Calculated properties

## amorphous In-Ga-Zn-O (In:Ga:Zn = 4:1:1), O atom (bonded to 2 In and 1 Ga; 2.60 Å from the defect) at an O vacancy holding two H (charge +2; as one H on metal and a hydroxyl; the missing O was bonded to 3 In and 1 Zn; nearest metals In at 2.1 Å, In at 2.3 Å, Zn at 2.3 Å, In at 2.6 Å and Ga at 3.3 Å)
LAK on r2SCAN geometries results
remark: such values missed their lab check; a learned potential made the glass
¹⁷O quadrupole coupling constant (C_Q): 3.19 MHz

## amorphous oxide of Ga and Zn in the atomic ratio 1:2, O atom (bonded to 3 Zn; to 4 Zn without the defect; 2.43 Å from the defect) at interstitial H (charge -1; as H on metal; nearest metals Zn at 1.6 Å, Zn at 1.7 Å, Ga at 2.5 Å, Zn at 2.9 Å and Zn at 2.9 Å)
r2SCAN results
remark: such values missed their lab check; a learned potential made the glass; usually not the lowest form at this charge; includes a lasting rearrangement of the glass; the sign means little, as η is near 1
¹⁷O quadrupole coupling constant (C_Q): -3.01 MHz
asymmetry parameter η of the electric field gradient tensor: 0.96

## amorphous In-Ga-Zn-O (In:Ga:Zn = 1:3:2), O atom (bonded to 2 Ga and 1 Zn; to 2 Ga and 2 Zn without the defect; 3.20 Å from the defect) at an O vacancy with one H 3.9 Å away (charge -1; as H on metal; the missing O was bonded to 1 Ga and 3 Zn; the metals nearest to the vacant site are Ga at 1.6 Å, Zn at 1.6 Å, Ga at 2.0 Å, Ga at 3.2 Å and Ga at 3.3 Å)
HSE06 on r2SCAN geometries results
remark: such values missed their lab check; a learned potential made the glass; it may ionize in a larger cell; metals trap two of the electrons, and in HSE06 such forms are almost never as stable as charge +1
¹⁷O quadrupole coupling constant (C_Q): -3.86 MHz

## amorphous In-Ga oxide (In:Ga = 1:2), O atom (bonded to 3 Ga; 3.75 Å from the defect) at interstitial H (charge -1; as H on metal; nearest metals Ga at 1.8 Å, In at 2.0 Å, In at 2.1 Å, Ga at 3.0 Å and Ga at 3.6 Å)
HSE06 on r2SCAN geometries results
remark: such values missed their lab check; a learned potential made the glass; usually not the lowest form at this charge
¹⁷O quadrupole coupling constant (C_Q): 5.20 MHz